[optB88-vdW] ordered Sn0.25Si0.25Ge0.5 (11-20) (space group R3m, rhombohedral), 8.2 Å film with H-terminated surfaces: calculated E_gap = 1.11 eV